Simulation summary

- RbSrBi [P4/nmm]: DD-RSH-CAM with spin-orbit coupling theoretical band gap 1.27 eV
- AsBiCd2O6 [#36]: HSE06 theoretical band gap 3.85 eV
- sodium trithiocarbonate [#15]: r2SCAN+rVV10 theoretical band gap 1.77 eV
- CdB21N21 [P3]: HSE06 theoretical band gap 4.12 eV